[r2SCAN+rVV10] C₈N₄S₃ (P2₁/c, no. 14): electron effective mass m* = 5.50 mₑ
[r²SCAN] NpKGeO₅ (C2/c, no. 15): electron effective mass m* = 10.00 mₑ
[r²SCAN] ZnEuH₄ (Pnma, no. 62): electron effective mass m* = 1.10 mₑ
[r2SCAN+rVV10] CeSeCl (P2₁/c, no. 14): electron effective mass m* = 29.00 mₑ
[r²SCAN] Cs₂ZrP₂O₈ (P3̄m1, no. 164): electron effective mass m* = 1.40 mₑ
[r²SCAN] SnSc₂S₄ (Cmcm, no. 63): electron effective mass m* = 0.68 mₑ
[r2SCAN+rVV10] CuCeTlSe₃ (Cmcm, no. 63): electron effective mass m* = 33.00 mₑ
[r²SCAN] Ti₂MnNa₂Se₆ (C2/m, no. 12): electron effective mass m* = 1.50 mₑ
[r2SCAN+rVV10] C14H8O2N2Br2 (P-1): electron effective mass m* = 3.70 mₑ
[r2SCAN+rVV10] RhLiCs₂Br₆ (P3̄m1, no. 164): electron effective mass m* = 1.50 mₑ
[r2SCAN+rVV10] RuPdBr₆ (C2/m, no. 12): electron effective mass m* = 2.70 mₑ
[r²SCAN] Ca2GaGeN (P21/m): electron effective mass m* = 0.68 mₑ